Calculated properties

Crystal; Space group; System; Method; Remark; Result; experiment
CaSO4 (calcium sulfate); No. 216; -; DFT (PBEsol); -; "cell length a 8.475 angstrom; volumetric mass density 1.486 g/cm3; mean nearest-neighbour distance 1.600 angstrom; separation of the closest pair of atoms 1.483 angstrom"; CaSO4 (Cmcm): density = 2.96 g/cm³ (anhydrous)
PbSe; Cmcm; sheet, 1 layer; DFT (PBE); -; computed bandgap energy 1.24 eV; bulk PbSe (NaCl type, Fm-3m): band gap = 0.26 eV (at L)
orthorhombic ruthenium ditelluride; -; Ta dopant on a Ru site, 1 of 8 replaced; DFT (PBE); -; "cell length a 5.472 angstrom; b-axis length 6.541 angstrom; unit-cell parameter c 4.008 angstrom; average nearest-neighbor distance at the 6-coordinate dopant site 2.731 angstrom; atomic volume change ΔΩ/Ω0 2.183 %"; -
Ga3NO3; No. 166; neutral vacant Ga site (next to 6 O), 28-atom host supercell; PBE+D3(BJ); doubtful; "total magnetization of the cell 0.250 μ_B; maximum atom-resolved spin moment 0.038 μ_B"; -
PtSnS2Se2; No. 10; two-dimensional crystal, layer count 2; r2SCAN+rVV10; -; energy of cleavage 0.31 J m⁻²; -
ZrAl2O5; No. 63; -; DFT (r2SCAN); -; computed bandgap energy 5.32 eV; -
Cd3ZnO4; No. 215; Li dopant on a Zn site, 1 of 4 replaced; DFT (PBE); -; "cell length a 4.990 angstrom; average nearest-neighbor distance at the 4-coordinate dopant site 2.053 angstrom; atomic volume change ΔΩ/Ω0 -0.536 %"; -
BaFe2S4; I4/m; (100) surface, 10.9 Å film; DFT (LDA); doubtful; "mean nearest-neighbour distance 2.227 angstrom; film thickness (nucleus to nucleus) 10.25 angstrom; separation of the closest pair of atoms 2.071 angstrom"; -
BaSrSi4; C2221; (110) surface, 20.0 Å film; DFT (r2SCAN); -; ionisation energy 3.33 eV; -
Ni2Fe6As3P; No. 6; -; MACE-MPA-0 (machine-learned potential); -; bulk modulus K 134 GPa; -
CsCl-type potassium chloride; -; (110) surface, 8.1 Å thick; DFT (PBE); -; computed Eg (direct) 4.117 eV; bulk KCl (NaCl structure, Fm-3m): band gap = 8.5 eV (approximate value)
LiNaAg2O2; C2/c; Co substituting for Li, 1 in 4; DFT (r2SCAN); doubtful: it includes the strain energy of another functional's geometry; substitution energy E_sub 2.56 eV; -
HfTiS4; P2/m; sheet, 2 layers; r2SCAN+D3(BJ); doubtful; electron band mass 0.48 m0; -
TaCsTe3; No. 194; Ba dopant on a Cs site, 1 of 6 replaced; DFT (r2SCAN); doubtful: the cells may differ in a second way, such as a distortion that only some of them made, so their differences needn't come from the stated change; near-Fermi-level density of states (DOS, window half-width ≈ 0.4 eV) 0.299 states/eV per atom; -
Bi2Sb2Se3Te3; Cm; Pb substituting for Bi (next to 6 Se), 1 in 6; PBEsol+D3; doubtful: it includes the strain energy of another functional's geometry; substitution energy E_sub 0.00 eV; -
MnP-type NiSi; Pnma; (100) surface, 5.1 Å film; revPBE; -; WF 4.63 eV; NiSi (Pnma): work function = 4.84 eV (approximate value)